First-principles data

SevenNet-l3i5 (machine-learned potential) predicts that a neutral F vacancy (V(F)) in KTe3O6F (space group R-3, #148) (pure-element reservoirs, 44-atom supercell) has an E_f of 3.40 eV.
r²SCAN gives a neutral Zr vacancy in Zr2TiNi4Sb4 (space group I-42m) (33-atom cell, from the pure elements) an E_f of 4.02 eV.
HSE06 gives a neutral Si-on-Ge antisite defect (Si(Ge)) (site 5 of 12) in ordered Ge0.75Si0.25 (space group Cm, #8) (64-atom simulation cell, Si-rich chemical potentials) (remark: doubtful: it includes the strain energy of another functional's geometry) an E_f of 0.03 eV.
r²SCAN+D3(BJ) predicts that a neutral Pd vacancy (V(Pd)) in Pd4Cu5 (space group Immm, #71) (27-atom simulation cell, Cu-rich chemical potentials) has an E_f of 1.46 eV.
LDA predicts that neutral interstitial Y (Y(i)) in MgY2Cu2 (space group P4/mbm, #127) (pure-element reservoirs, 30-atom supercell) (remark: doubtful: it includes the strain energy of another functional's geometry) has an E_f of 1.70 eV.
PBEsol gives a neutral Zn vacancy (V(Zn)) (site 1 of 2) in MgIr4Zn2Ga (space group P4/mmm, #123) (pure-element reservoirs, 32-atom supercell) an E_f of 2.90 eV.
OFR2 gives a neutral O vacancy (V(O)) (3-fold site) in Al3PO7 (space group R3m, #160) (pure-element reservoirs, 33-atom supercell) an E_f of 6.92 eV.
HSE06 predicts that a neutral Al vacancy (V(Al)) (site 2 of 2) in Ba2RuAlO6 (space group R-3m, #166) (pure-element reservoirs, 40-atom supercell) (remark: not the ground state; doubtful: it includes the strain energy of another functional's geometry) has an E_f of 10.67 eV.